Ge4Pd4SSe3 [P1, #1] by PET-OMat-S (machine-learned potential) -> shear modulus (Hill average) 42.67 GPa, Young's modulus (Hill average) 111.7 GPa, highest zone-centre vibration of the computed cell 291.3 cm⁻¹, energy of mixing from PdGeS and PdGeSe in the Pca21 structure 5.837 meV/atom, Poisson's ratio (Hill average) 0.309, longitudinal speed of sound in a polycrystal 4.611 km/s
GeHg2S2Si [Pc, #7] by PET-OMAD-S (machine-learned potential) -> shear modulus (Hill average) 12.89 GPa, Young's modulus (Hill average) 32.98 GPa, highest zone-centre vibration of the computed cell 344.0 cm⁻¹, energy of mixing from HgGeS and HgSiS in the Pmn21 structure -1.762 meV/atom, Poisson's ratio (Hill average) 0.280, longitudinal speed of sound in a polycrystal 2.393 km/s
Pt-Co-Cu compound Pt2Co3Cu3 [C222, #21] by EAM (force field) -> shear modulus (Hill average) 54.91 GPa, Young's modulus (Hill average) 149.3 GPa, highest zone-centre vibration of the computed cell 277.6 cm⁻¹, Poisson's ratio (Hill average) 0.359, longitudinal speed of sound in a polycrystal 4.345 km/s, transverse speed of sound in a polycrystal 2.036 km/s
Cl6K2S [C2/m, #12] by DFT-PBEsol -> shear modulus (Hill average) 8.85 GPa, Young's modulus (Hill average) 22.46 GPa, Poisson's ratio (Hill average) 0.269, longitudinal speed of sound in a polycrystal 3.423 km/s, transverse speed of sound in a polycrystal 1.923 km/s
Sc10SnSiSe8 [P4/m] by PET-OMAD-S (machine-learned potential) -> shear modulus (Hill average) 43.87 GPa, Young's modulus (Hill average) 111.6 GPa, highest zone-centre vibration of the computed cell 359.4 cm⁻¹, energy of mixing from Sc5SnSe4 and Sc5SiSe4 in the I4/m structure 2.387 meV/atom, Poisson's ratio (Hill average) 0.272, longitudinal speed of sound in a polycrystal 5.271 km/s
Fe-Co-Ni compound Fe6Co5Ni [P-3m1, #164] by SevenNet-l3i5 (machine-learned potential) -> shear modulus (Hill average) 73.35 GPa, Young's modulus (Hill average) 201.3 GPa, elastic constant C11 399.1 GPa, elastic constant C12 174.9 GPa, elastic constant C13 172.5 GPa, elastic constant C33 546.6 GPa
AlSeSi [C2/m, #12] by rev-vdW-DF2 -> shear modulus (Hill average) 22.53 GPa, Young's modulus (Hill average) 56.51 GPa, Poisson's ratio (Hill average) 0.254
rock-salt cadmium(II) sulfide by PET-OMat-S (machine-learned potential) -> shear modulus (Hill average) 32.75 GPa, Young's modulus (Hill average) 84.30 GPa, elastic constant C11 109.2 GPa, elastic constant C12 44.04 GPa, elastic constant C13 44.71 GPa, elastic constant C33 108.4 GPa [experimental value: CdS (hexagonal, P63mc): shear modulus 15 GPa (polycrystal, 293 K), Young's modulus 42 GPa (293 K, polycrystal average from single-crystal data)]